Simulation summary

Ruddlesden-Popper Sr<sub>3</sub>Ti<sub>2</sub>O<sub>7</sub> with 2 La_Sr + 2 Na_Sr in a supercell of 2 formula units, lowest arrangement found, stress-free, space group Cc, the ideal Ruddlesden-Popper cell's axes a ≤ b, single domain at 0 K and fixed strain by r²SCAN+rVV10 with PBEsol's Born charges and ε∞ (remark: this method missed its lab check; the cell is polar, so this may be a frozen ferroelectric's response) → average static dielectric constant 53.0, static κ along the a axis 71.0, b-axis static k value 71.1, zero-frequency relative permittivity for E ∥ c 17.0